Simulation summary

rev-vdW-DF2 run on (101) surface of α-cristobalite SiO₂ with 4.9 Q³ silanols/nm², band of the Si-O stretch of OH bonded to Si (mixed with the bend of OH bonded to Si; motion of the slab's own bonds; 10 modes per cell) at the reacting site before the step O-H* + RuCpEt(CO)2 → O-Ru(C5H5)(CO)2* + C2H6, cell covering 1.6 square nanometres finished: mean bond distance of the stretching bonds = 1.645 Å